intermetallic Pt5NiCu6(001) surface (Immm) (d_slab = 5.7 Å) was studied in PBEsol (remark: doubtful), where its N(E) within ~0.2 eV of EF equals 1.033 states/eV per atom. Within HSE06, intermetallic Ni5Ga4Al(110) surface (P4/mmm) (d_slab = 4.1 Å) is found to have a N(E) within ~0.2 eV of EF of 0.497 states/eV per atom.